MgO [Fm-3m], Al on Mg's site next to a vacancy of Mg, charge 0, spin 1/2, about Cs symmetry, nucleus: Mg with 6 O at 2.00 to 2.22 Å, 2.22 Å from the atom with the most spin by r²SCAN on HSE06 geometries (remark: HSE06, which gave the structure, may spread the hole too far; its structure isn't quite that of the measured centre) => quadrupole coupling eQVzz/h of ²⁵Mg 3.76 MHz, net spin on the atom (in its Voronoi cell) 0.006 electrons